La8PdSn2 in C2/m was studied in SG4 (remark: doubtful: it includes the strain energy of another functional's geometry), where its formation energy equals -0.48 eV atom⁻¹. Within r²SCAN+D3(BJ), Nb3ReSe8 in #8 is found to have a mean interlayer distance of 6.435 Å. Within r²SCAN, Al4CuPt (001) in #12 (film thickness 7.0 Å) is found to have a mean distance to the closest neighbouring atom of 2.454 Å, a distance between the top and bottom atomic planes of the slab of 5.781 Å and a minimum distance between any two atoms of 2.420 Å. Within r²SCAN+rVV10, a neutral Va_{Ca} center in AsCaMn2N in #63 (supercell size: 30 atoms, reference: pure elements) is found to have a formation energy of 4.69 eV. Within GGA-PBEsol, the (100) surface of V3Si2 in P4/mbm (6.3 Å film) is found to have an E_surf of 2.89 J/m². Within GGA-PBEsol, Ni3PtV6 in #38 (remark: doubtful: the cell and its end members may not have kept one structure) is found to have an energy of mixing ΔE_mix (reference states: V3Ni2 and V3Pt2, both in space group I4/mmm) of -3.922 meV atom⁻¹. A Fe_{Pd} center in CoNi2Pd in #187 (1/9 substitution) was studied in r²SCAN, where its substitution energy E_sub equals -0.63 eV. Br2HK in #194 was studied in r²SCAN, where its formation energy equals -1.20 eV atom⁻¹.